Calculated properties

- amorphous In-Ga-Zn oxide (In:Ga:Zn = 1:1:2), O atom (bonded to 1 In, 1 Ga and 1 Zn at 1.78 to 2.13 Å), defect-free, quenched sample 1: HSE06 on r2SCAN geometries (remark: such values missed their lab check; a learned potential made the glass; the sign means little, as η is near 1) ¹⁷O quadrupolar coupling constant C_Q -3.98 MHz
- non-crystalline In–Ga–Zn oxide with [In]:[Ga]:[Zn] = 3:1:2, O atom (bonded to 1 Ga and 3 Zn; to 1 Ga and 2 Zn without the defect; 3.97 Å from the defect) at an O vacancy (charge 0; the missing O was bonded to 1 In and 3 Zn; nearest metals In at 1.7 Å, Zn at 2.0 Å, Zn at 2.3 Å, Zn at 2.5 Å and Zn at 3.4 Å): LAK on r2SCAN geometries (remark: such values missed their lab check; a learned potential made the glass; it may ionize in a larger cell) ¹⁷O quadrupolar coupling constant C_Q 4.65 MHz
- amorphous In-Ga-Zn oxide (In:Ga:Zn = 10:1:1), O atom (bonded to 3 In and 1 Zn; 2.84 Å from the defect) at an O vacancy (charge +2; the missing O was bonded to 3 In and 1 Zn; nearest metals Zn at 2.1 Å, In at 2.2 Å, In at 2.3 Å, In at 2.3 Å and Ga at 3.4 Å): r2SCAN (remark: such values missed their lab check; a learned potential made the glass) ¹⁷O quadrupolar coupling constant C_Q 1.52 MHz, EFG asymmetry parameter η 0.59
- amorphous InGaZnO4 of low density (5.53 g/cm³), O atom (bonded to 1 In, 1 Ga and 1 Zn; 3.43 Å from the defect) at interstitial H (charge -1; as H on metal; nearest metals Zn at 1.7 Å, Zn at 1.7 Å, Ga at 3.3 Å, Zn at 3.5 Å and In at 3.7 Å): LAK on r2SCAN geometries (remark: such values missed their lab check; a learned potential made the glass; usually not the lowest form at this charge) ¹⁷O quadrupolar coupling constant C_Q 4.33 MHz
- non-crystalline In–Ga–Zn oxide with [In]:[Ga]:[Zn] = 3:1:1, O atom (bonded to 4 In at 2.07 to 2.33 Å), defect-free quenched configuration #1: HSE06 on r2SCAN geometries (remark: such values missed their lab check; a learned potential made the glass) ¹⁷O quadrupolar coupling constant C_Q -1.92 MHz
- amorphous In-Ga-O with In:Ga = 2:1, O atom (bonded to 2 In and 2 Ga at 1.86 to 2.49 Å), defect-free quenched configuration #1: HSE06 on r2SCAN geometries (remark: such values missed their lab check; a learned potential made the glass; the sign means little, as η is near 1) ¹⁷O quadrupolar coupling constant C_Q 4.26 MHz
- amorphous In-Ga-Zn oxide (In:Ga:Zn = 4:2:3), O atom (bonded to 2 In, 1 Ga and 1 Zn; 2.82 Å from the defect) at an O vacancy (charge 0; the missing O was bonded to 1 In, 1 Ga and 1 Zn; nearest metals Ga at 1.5 Å, In at 1.7 Å, Zn at 2.3 Å, In at 3.2 Å and Zn at 3.4 Å): r2SCAN (remark: such values missed their lab check; a learned potential made the glass) ¹⁷O quadrupolar coupling constant C_Q 2.20 MHz, EFG asymmetry parameter η 0.63
- non-crystalline In–Ga–Zn oxide with [In]:[Ga]:[Zn] = 1:1:4, O atom (bonded to 1 In, 1 Ga and 2 Zn at 1.87 to 2.17 Å), defect-free quenched configuration #2: HSE06 on r2SCAN geometries (remark: such values missed their lab check; a learned potential made the glass) ¹⁷O quadrupolar coupling constant C_Q 2.33 MHz
- non-crystalline In–Ga–Zn oxide with [In]:[Ga]:[Zn] = 2:2:1, O atom (bonded to 4 In; 3.95 Å from the defect) at interstitial H (charge +1; as a hydroxyl; nearest metals Zn at 2.4 Å, In at 2.4 Å, Zn at 2.6 Å, Ga at 2.7 Å and Zn at 2.9 Å): LAK on r2SCAN geometries (remark: such values missed their lab check; a learned potential made the glass) ¹⁷O quadrupolar coupling constant C_Q 1.60 MHz
- amorphous In-Zn-O with In:Zn = 2:1, O atom (bonded to 3 In and 1 Zn at 1.91 to 2.21 Å), defect-free quenched configuration #2: HSE06 on r2SCAN geometries (remark: such values missed their lab check; a learned potential made the glass) ¹⁷O quadrupolar coupling constant C_Q 3.53 MHz
- amorphous In-Ga-Zn oxide (In:Ga:Zn = 5:1:3), O atom (neighbours Ga at 1.87 Å (which has 4 O), Zn at 1.88 Å (3 O), Zn at 1.91 Å (4 O); 2.86 Å from the defect) at an O vacancy (charge +2; the missing O was bonded to 2 In and 2 Zn; nearest metals In at 2.4 Å, Zn at 2.5 Å, Zn at 2.5 Å, In at 2.7 Å and Zn at 3.0 Å): LAK on r2SCAN geometries (remark: such values missed their lab check; a learned potential made the glass) ¹⁷O quadrupolar coupling constant C_Q 5.13 MHz, EFG asymmetry parameter η 0.39
- amorphous In2O3, O atom (bonded to 4 In; 3.88 Å from the defect) at an O vacancy holding two H (charge 0; as two H on metals; the missing O was bonded to 4 In; nearest metals In at 2.1 Å, In at 2.4 Å, In at 2.7 Å, In at 2.8 Å and In at 3.5 Å): r2SCAN (remark: such values missed their lab check; a learned potential made the glass; includes a lasting rearrangement of the glass) ¹⁷O quadrupolar coupling constant C_Q -2.05 MHz, EFG asymmetry parameter η 0.41
- amorphous In-Ga oxide (In:Ga = 1:1), O atom (bonded to 3 In; 3.05 Å from the defect) at an O vacancy holding two H (charge 0; as two H on metals; the missing O was bonded to 1 In and 2 Ga; nearest metals Ga at 1.9 Å, Ga at 2.0 Å, In at 2.2 Å, In at 3.5 Å and Ga at 3.7 Å): HSE06 on r2SCAN geometries (remark: such values missed their lab check; a learned potential made the glass) ¹⁷O quadrupolar coupling constant C_Q 4.79 MHz
- non-crystalline In–Ga–Zn oxide with [In]:[Ga]:[Zn] = 2:1:1, O atom (bonded to 2 In and 2 Zn at 2.02 to 2.15 Å), defect-free quenched configuration #5: r2SCAN (remark: such values missed their lab check; a learned potential made the glass) ¹⁷O quadrupolar coupling constant C_Q 1.62 MHz, EFG asymmetry parameter η 0.80
- amorphous In-Zn-O with In:Zn = 1:2, O atom (bonded to 2 In and 1 Zn; 2.31 Å from the defect) at an O vacancy (charge +2; the missing O was bonded to 1 In and 3 Zn; nearest metals In at 2.3 Å, Zn at 2.4 Å, Zn at 2.5 Å, Zn at 2.7 Å and Zn at 3.3 Å): r2SCAN (remark: such values missed their lab check; a learned potential made the glass) ¹⁷O quadrupolar coupling constant C_Q 4.81 MHz, EFG asymmetry parameter η 0.72
- amorphous In-Ga-Zn oxide (In:Ga:Zn = 2:1:2), O atom (bonded to 1 In and 3 Zn; 3.27 Å from the defect) at an O vacancy (charge 0; the missing O was bonded to 1 In, 1 Ga and 2 Zn; nearest metals Zn at 1.6 Å, Ga at 1.8 Å, Zn at 1.8 Å, In at 2.9 Å and Zn at 3.4 Å): r2SCAN (remark: such values missed their lab check; a learned potential made the glass) ¹⁷O quadrupolar coupling constant C_Q -1.84 MHz, EFG asymmetry parameter η 0.80
- amorphous Ga-Zn-O with Ga:Zn = 5:1, O atom (bonded to 2 Ga and 1 Zn; 2.64 Å from the defect) at interstitial H (charge -1; as H on metal; nearest metals Ga at 1.6 Å, Ga at 2.4 Å, Ga at 2.9 Å, Ga at 3.0 Å and Zn at 3.1 Å): r2SCAN (remark: such values missed their lab check; a learned potential made the glass; usually not the lowest form at this charge) ¹⁷O quadrupolar coupling constant C_Q 5.25 MHz, EFG asymmetry parameter η 0.18
- amorphous In-Zn-O with In:Zn = 5:1, O atom (bonded to 3 In and 1 Zn; to 4 In without the defect; 3.13 Å from the defect) at an O vacancy holding one H (charge +1; as H on metal; the missing O was bonded to 4 In; nearest metals In at 2.0 Å, In at 2.2 Å, In at 2.8 Å, In at 3.0 Å and In at 3.6 Å): LAK on r2SCAN geometries (remark: such values missed their lab check; a learned potential made the glass; the sign means little, as η is near 1) ¹⁷O quadrupolar coupling constant C_Q 3.51 MHz
- amorphous Ga-Zn-O with Ga:Zn = 1:5, O atom (bonded to 4 Zn; 3.27 Å from the defect) at an O vacancy (charge 0; the missing O was bonded to 4 Zn; nearest metals Zn at 1.4 Å, Zn at 1.9 Å, Zn at 1.9 Å, Ga at 3.3 Å and Zn at 3.5 Å): r2SCAN (remark: such values missed their lab check; a learned potential made the glass) ¹⁷O quadrupolar coupling constant C_Q 2.30 MHz, EFG asymmetry parameter η 0.60
- amorphous In-Zn-O with In:Zn = 1:3, O atom (bonded to 4 Zn; 3.33 Å from the defect) at an O vacancy holding one H (charge -1; as H on metal; the missing O was bonded to 1 In and 3 Zn; nearest metals Zn at 1.5 Å, Zn at 1.7 Å, Zn at 1.8 Å, Zn at 2.6 Å and Zn at 2.9 Å): r2SCAN (remark: such values missed their lab check; a learned potential made the glass; metals trap two of the electrons, and in HSE06 such forms are almost never as stable as charge +1) ¹⁷O quadrupolar coupling constant C_Q -1.76 MHz, EFG asymmetry parameter η 0.74
- amorphous In-Ga-Zn oxide (In:Ga:Zn = 5:1:6), O atom (bonded to 1 In and 3 Zn; 3.29 Å from the defect) at an O vacancy holding two H (charge +2; as one H on metal and a hydroxyl; the missing O was bonded to 1 In and 3 Zn; nearest metals Zn at 1.8 Å, In at 2.0 Å, Zn at 2.4 Å, Zn at 2.4 Å and In at 3.6 Å): r2SCAN (remark: such values missed their lab check; a learned potential made the glass; includes a lasting rearrangement of the glass) ¹⁷O quadrupolar coupling constant C_Q -1.82 MHz, EFG asymmetry parameter η 0.73
- amorphous In-Ga-Zn oxide (In:Ga:Zn = 2:1:3), O atom (bonded to 2 In and 2 Zn; 3.54 Å from the defect) at interstitial H (charge +1; as a hydroxyl; nearest metals Zn at 2.4 Å, Zn at 2.4 Å, In at 2.7 Å, In at 2.8 Å and In at 2.8 Å): HSE06 on r2SCAN geometries (remark: such values missed their lab check; a learned potential made the glass) ¹⁷O quadrupolar coupling constant C_Q 2.78 MHz
- Ga2O3 (amorphous), O atom (bonded to 3 Ga; 3.12 Å from the defect) at an O vacancy holding one H (charge -1; as H on metal; the missing O was bonded to 3 Ga; nearest metals Ga at 1.3 Å, Ga at 1.6 Å, Ga at 2.6 Å, Ga at 3.5 Å and Ga at 3.5 Å): HSE06 on r2SCAN geometries (remark: such values missed their lab check; a learned potential made the glass; metals trap two of the electrons, and in HSE06 such forms are almost never as stable as charge +1) ¹⁷O quadrupolar coupling constant C_Q 4.75 MHz
- amorphous In-Ga-Zn oxide (In:Ga:Zn = 2:3:1), O atom (bonded to 3 Ga and 1 Zn; 3.82 Å from the defect) at interstitial H (charge +1; as a hydroxyl; nearest metals Ga at 2.4 Å, Zn at 2.8 Å, In at 2.8 Å, In at 3.4 Å and In at 3.5 Å): LAK on r2SCAN geometries (remark: such values missed their lab check; a learned potential made the glass) ¹⁷O quadrupolar coupling constant C_Q -2.06 MHz
- non-crystalline In–Ga–Zn oxide with [In]:[Ga]:[Zn] = 1:2:1, O atom (bonded to 2 Ga and 1 Zn; 2.89 Å from the defect) at an O vacancy holding two H (charge +2; as one H on metal and a hydroxyl; the missing O was bonded to 1 Ga and 3 Zn; nearest metals Zn at 1.8 Å, Zn at 1.9 Å, Zn at 2.1 Å, Ga at 2.4 Å and In at 3.4 Å): LAK on r2SCAN geometries (remark: such values missed their lab check; a learned potential made the glass) ¹⁷O quadrupolar coupling constant C_Q 5.01 MHz
- non-crystalline In–Ga–Zn oxide with [In]:[Ga]:[Zn] = 1:3:6, O atom (bonded to 1 Ga and 2 Zn; 3.48 Å from the defect) at an O vacancy (charge +2; the missing O was bonded to 1 Ga and 3 Zn; nearest metals Zn at 2.1 Å, Ga at 2.3 Å, Zn at 2.5 Å, Zn at 2.6 Å and Zn at 3.1 Å): r2SCAN (remark: such values missed their lab check; a learned potential made the glass; includes a lasting rearrangement of the glass) ¹⁷O quadrupolar coupling constant C_Q 5.41 MHz, EFG asymmetry parameter η 0.63
- amorphous In-Ga-Zn oxide (In:Ga:Zn = 1:3:2), O atom (bonded to 2 In and 2 Ga; 3.72 Å from the defect) at an O vacancy holding one H (charge +1; as H on metal; the missing O was bonded to 1 In, 1 Ga and 1 Zn; nearest metals Zn at 1.7 Å, Ga at 2.0 Å, In at 2.6 Å, Ga at 3.1 Å and Ga at 3.2 Å): HSE06 on r2SCAN geometries (remark: such values missed their lab check; a learned potential made the glass) ¹⁷O quadrupolar coupling constant C_Q 3.98 MHz